At the vdW-DF3-opt1 level, a sheet of NbSe2Cl2 (space group P-1) (2 layers) shows an electron affinity of 4.3 eV.